Formula; Symmetry; Method; Elastic modulus C33 [GPa]; Elastic modulus C44 [GPa]; Isotropic Poisson ratio (VRH); Vickers hardness (empirical model) [GPa]; Longitudinal acoustic velocity (polycrystalline average) [km/s]; Polycrystalline shear wave velocity [km/s]
Ge3C; P-4m2; r²SCAN; 200.1; 95.27; 0.208; 11.62; 6.098; 3.701